Q: What does GGA-PBEsol give for Pt3ZnGa2 in P4/mmm?
A: The E_f is -0.5 eV atom⁻¹.